{"formula": "wurtzite GaN", "sg": "P63mc", "case": "Al on Ga's site next to Li on Ga's site, charge 0, spin 1, about C1 symmetry, nucleus: Ga with 4 N at 1.93 to 1.95 Å, 1.95 Å from the atom with the most spin, the higher in isotropic coupling's size of 2 such", "xc": "r²SCAN on HSE06 geometries", "remark": "the isotropic part lacks core polarization; in a test radical the isotropic part was over 25% off the all-electron value", "isotropic ⁶⁹Ga hyperfine coupling a [MHz]": -50.9, "axial ⁶⁹Ga hyperfine coupling b (A∥ = a + 2b) [MHz]": 0.82}